With r2SCAN meta-GGA, we obtain for the complex formed by a P-on-Si substitution and a S-on-O substitution in α-quartz SiO$_2$ (P3$_2$21) (minimum-energy configuration at every charge state) (remark: the pair may not be bound; one charge would lose its carrier to a band; not checked against measurements) a double donor level (2+/+) above E$_v$ of -0.60 eV, a dε(+2/+1)/dP, referenced to the VBM of 57 meV/GPa and a d[E$_C$ − ε(+2/+1)]/dP of 36 meV/GPa.

With rev-vdW-DF2, we obtain for Al(CH$_3$CH(CH$_2$)CH$_3$)3I* ⟶ Al(CH$_3$CH(CH$_2$)CH$_3$)3* + I* over Al-terminated D023-ZrAl$_3$(110) (remark: a reactant or product has no intact minimum) an aluminum-iodine distance in the activated complex (bond being broken) of 3.94 Å, a modulus of the imaginary harmonic frequency of the transition structure on a rigid slab of 24 1/cm, a net Bader charge of the adsorbate at the transition state of -0.85 e and a ΔZPE‡ (forward) of 0.01 eV.